DFT results

At the r²SCAN+U level, TiNiLi2O4 (P2/c, no. 13) shows a density of 4.35 g/cm³ and an energy above competing phases of 13 meV/atom.
At the a calculation of effective masses (r²SCAN on HSE06's structure, without spin-orbit coupling) level, WTeO6 (P21/c, no. 14) shows a mean hole mass of 2.69 mₑ, a density-of-states mass of the electrons of 0.72 mₑ, an electron mass in the lightest direction of 0.49 mₑ, an electron mass in the heaviest direction of 0.53 mₑ, an electrons' distance to the next band at their edge of 1.15 eV and a density-of-states mass of the holes of 4.22 mₑ.
At the DFT (r2SCAN) level, ZrSnB2O6 (R-3, no. 148) shows a net magnetic moment of 0.0 μB per atom.
At the DFT (r2SCAN) level, BiCa (P63/mmc, no. 194) shows a lowest optical vibration at Γ of 63 cm⁻¹ and a highest vibration at Γ, without the longitudinal shift of 173 cm⁻¹.
According to DFT (r2SCAN), GeB2O5H2 (Cm, no. 8) has a density of 3.19 g/cm³, an energy above competing phases of 96 meV/atom and a cohesive energy of 5.30 eV/atom.
At the DFT-PBEsol level, CaThH4 (P4/mmm) shows a resistivity at 300 K of a square wire 8 nm wide of 20.0 μΩ cm.
At the r²SCAN+rVV10 level, Zn2NF (zinc nitride fluoride) (Pna21, no. 33) shows a density of 5.21 g/cm³ and a cohesive energy of 3.27 eV/atom.
At the DFT (r2SCAN) level, LuGeF7 (P21, no. 4) shows a formation energy of -3.4 eV per atom.
At the DFT-PBE level, Al2InY (P4/mmm, no. 123) shows a net magnetic moment of 0.0 μB per atom.
At the r²SCAN+rVV10 level, Ga2La2P (R-3m, no. 166) shows a formation energy of -1.2 eV per atom.
According to r²SCAN+rVV10, SnCrLiSe4 (P2/m, no. 10) has a mean electron effective mass of 0.59 electron masses.
According to PBEsol, harmonic, NaFe2Al6Si3 (P6/mmm) (element: Si) has a root-mean-square displacement of Si along one axis at 298 K by PBEsol of 0.086 Å.